compound; space group; case; method; remark; magnetic moment [μB per atom]
CoSb2Te4; R-3m; sheet, 1 layer; optB88-vdW; -; 0.2
iron monoaluminide (FeAl); -; thin film exposing the (110) face, about 8 Å thick, with Sn for the outermost Al; PBE; -; 1.0
RhCo2 (10-10); P-3m1; 4.5 Å film; PBEsol; -; 1.3
chromium(II) selenide (CrSe); P63/mmc; (11-20) slab, 5.5 Å film; PBE; not the ground state; 1.8